Computed values

(001)-oriented SnIr2Te2S surface (P21/c, monoclinic) / r2SCAN meta-GGA (remark: on (001), next to Ir) / kinetic barrier to dissociation of surface-bound CH4 with the r2SCAN meta-GGA 0.40 eV / activation barrier E_a for dissociative adsorption of CH4(g) calculated with the r2SCAN functional 0.27 eV / r2SCAN saddle-point energy for CH4 dissociation 0.27 eV
Pd3Ag (Pm-3m, cubic) / r2SCAN meta-GGA / mean atomic volume 15 Å³ per atom
CsAgPt3Se4 (P6/mmm, hexagonal) / r²SCAN+rVV10 / net spin moment 0.0 μB/atom
Cs6LiGa4NbS12 (C2) / HSE06 hybrid DFT / calculated electronic band gap 3.5 eV